First-principles data

| formula | case | functional | remark | result |
|---|---|---|---|---|
| AlN(10-10) surface without adsorbates | reaction N2H4(g) → N2H3* + H* (dissociative adsorption; N2H3 goes to the Al atom and H to the N atom) at two bonded surface atoms (bare Al and bare N), 1.23 nm² cell | r²SCAN+rVV10 | this method missed its lab check on barriers | activation energy from the adsorbed state 0.48 eV; saddle-point energy relative to the separated reactants -2.22 eV; reverse activation barrier E_a(rev) 1.49 eV |
| adsorbed SiHBr on Si-terminated TaSi2(10-12) | - | rev-vdW-DF2 | this method missed its lab check; the surface itself rearranges | formation energy relative to SiH4(g), HBr(g) and H2(g) -1.81 eV |
| BH2I* → BHI* + H* on Mo(111) | - | RPBE//rev-vdW-DF2 | the path may rise further; only an estimate, as no saddle converged; a reactant or product has no intact minimum; further bonds break past the saddle | E_a,app (from the gas-phase reactant) -0.12 eV |
| a-In–Ga–Zn–O with cation ratio In:Ga:Zn = 3:1:2 | O atom (bonded to 3 In and 1 Ga; 2.48 Å from the defect) at interstitial H (charge -1; as H on metal; nearest metals Ga at 1.8 Å, In at 1.8 Å, Zn at 2.9 Å, In at 3.0 Å and In at 3.3 Å) | r2SCAN | such values missed their lab check; a learned potential made the glass; usually not the lowest form at this charge | ¹⁷O QCC (C_Q) -2.34 MHz; EFG asymmetry parameter η 0.35 |